First-principles data

IrCuAl [I4mm]; DFT (r2SCAN); volume: 13.0 Å³/atom
Sn2SrCs2S4 [C2/m, #12]; hybrid DFT (HSE06); mean distance from Cs to its 12 nearest neighbours: 3.886 Å
Re3MnSr4Si4 [I-42m, #121]; hybrid DFT (HSE06) (remark: not the ground state); formation energy: -0.26 eV/atom
SnAt2 [C2/m, #12]; rVV10; calculated band gap: 0.90 eV